Computed values

[HSE06 hybrid DFT] monoclinic HfO₂ (P2₁/c, monoclinic), La_Hf, net spin 1 μB at charge 0 and 0 μB at charge -1 (remark: such barriers missed their lab check, and real ones can be far lower): classical electron trapping barrier from configuration-coordinate potential energy curves, defect charge 0 before capture = 1.42 eV